Compound  Space group  Theory  Conduction-band effective mass [m_0]  experiment
rhombohedral molybdenum disulfide  -  PBEsol  0.60  MoS2 (P63/mmc): electron mass = 0.85 m_e (approximate, electron-doped surface layer, density of order 1e13 cm-2, ARPES)
GaScNAs  P3m1, #156  PBE  0.72  -